DFT results

r2SCAN meta-GGA predicts that 4H-ZnS (+1% uniaxial strain along [0001], other dimensions held) has a strain energy of 0.764 meV per atom and a σ (uniaxial, tension positive) of 1.461 GPa.
DFT-LDA predicts that CsKLiInCl6 (P3m1, #156) (remark: doubtful: it includes the strain energy of another functional's geometry) has a ΔEf of -1.81 eV atom⁻¹.
GGA-PBEsol gives MgAu3B (Pm-3m, #221) a ΔEf of -0.02 eV atom⁻¹.
HSE06+BSE predicts that LiLa2CuO2S2 (P-4m2, #115) has a refractive index n at 589 nm with electron-hole interaction of 2.518.
LAK predicts that MgBeSn2P2As2 (P1, #1) has a harmonic average of the effective mass of holes over crystal directions of 0.278 m_0 and a mixing energy relative to BeSnPAs and MgSnPAs in the Cc structure of 23.78 meV per atom.
r2SCAN meta-GGA predicts that Rb2ZrCl2Br4 (C2/m, #12) (on the lattice of Rb2TiCl2Br4) has a static dielectric constant ε0 of 8.1.
GGA-PBEsol predicts that Cs2LaBiS4 (P2/m, #10) has an average electron effective mass of 0.38 m_0.
HSE06 hybrid DFT gives LaLiSTe (R-3m, #166) (remark: without LO-TO splitting) a highest-frequency Γ mode without LO–TO splitting of 313 cm-1.
MACE-MPA-0 (machine-learned potential) predicts that Sr2ThAg2S5 (C2/m, #12) has an average volume per atom of 25.0 Å³ per atom.
EAM (force field) gives TiAl7 (P2/m, #10) a bulk modulus B0 of 64 GPa.
DFT-LDA predicts that PbSi6C2Ge5 (R3m, #160) has a ΔEf of 0.34 eV atom⁻¹.
PBEsol+D3(BJ) gives BaCu2SiS4 (I-42m, #121) a ΔEf of -1.10 eV atom⁻¹.